Simulation summary

Within r²SCAN, Cr3Fe (Cmcm) (-2.4% biaxial strain in the (001) plane) (remark: doubtful: the cells may be in different spin or electronic states, so their differences needn't come from the stated change) is found to have a DOS within ~0.2 eV of E<sub>F</sub> of 0.838 states/eV per atom.